Q: What does r2SCAN on r2SCAN+rVV10 geometries give for a free-standing (0001) film of 6 cation layers cut from hexagonal (P-3m1) La2O3 (indexed on a 3.9 × 3.9 × 6.1 Å cell, 2×2 cell, bare, doped with 1 Si for La and 1 N for O per 53 Å² cell, dopants in the second cation layer) (remark: the same calculation in r2SCAN+rVV10 missed its lab check)?
A: The E_seg (vs. middle of the slab, negative = favorable) is -0.184 eV per Si.

Q: What does one-shot HSE06 on r2SCAN+rVV10 orbitals and geometries give for a free-standing (001) film of 6 cation layers cut from antipolar orthorhombic (Pbca) ZrO2 (indexed on a 10.1 × 5.3 × 5.1 Å cell, bare, doped with 1 Si for Zr per 53 Å² cell, dopants in the outermost cation layer) (remark: the same calculation in r2SCAN+rVV10 missed its lab check)?
A: The E_seg (vs. middle of the slab, negative = favorable) is -2.485 eV per Si.